Q: What does r2SCAN+rVV10 give for TaNaK₂Te₄ in #121?
A: The computed least direct gap is 1.30 eV and the computed band gap with spin-orbit coupling is 1.16 eV.

Q: What does HSE06 give for C10H16B2N2O2 in C2/c?
A: The computed least direct gap is 4.51 eV and the computed band gap with spin-orbit coupling is 4.49 eV.

Task: estimate the HSE06 result for PaGdBa₂O₆ in #12.
Answer: computed least direct gap 5.36 eV and computed band gap with spin-orbit coupling 5.07 eV

Task: estimate the HSE06 result for GaCdBO₄ in #82.
Answer: computed least direct gap 4.61 eV and computed band gap with spin-orbit coupling 4.28 eV

Q: What does HSE06 give for NbBrCl3 in C2/m?
A: The computed least direct gap is 2.03 eV and the computed band gap with spin-orbit coupling is 1.98 eV.

Q: What does HSE06 give for NiSeO2 in P1?
A: The computed least direct gap is 2.40 eV.

Q: What does HSE06 give for SrVO(PO4) in C2/c?
A: The computed least direct gap is 2.66 eV.

Task: estimate the r2SCAN+rVV10 result for NiNbRb₂S₄ in #70.
Answer: computed least direct gap 0.68 eV

Task: estimate the HSE06 result for HgCu₂K₃F₉ in #164.
Answer: computed least direct gap 3.02 eV

Task: estimate the HSE06 result for C4H2N5NaO in P21/c.
Answer: computed least direct gap 5.13 eV and computed band gap with spin-orbit coupling 5.05 eV

Q: What does HSE06 give for cubic arsenious oxide?
A: The computed least direct gap is 5.47 eV and the computed band gap with spin-orbit coupling is 5.39 eV.
In experiments on it, the band gap is 4.0 eV (senarmontite type).

Task: estimate the HSE06 result for C12H15F3N4O2Sn in P-1.
Answer: computed least direct gap 5.29 eV, computed band gap with spin-orbit coupling 5.29 eV and computed least direct gap with spin-orbit coupling 5.29 eV